Calculated properties

- gaseous Ti(OMe)3(SMe)⁻, doublet, anion of: (methanethiolato)trimethoxotitanium: ωB97X-D3(BJ) largest O-Ti-S angle 106 degrees